At the r2SCAN level, diffusion of the interstitial Cu along the Σ5 (310)[001] symmetric tilt grain boundary in rock-salt TiN (remark: not checked against measurements) shows a defect formation energy at the boundary minus that of the same defect in bulk TiN of -5.77 eV.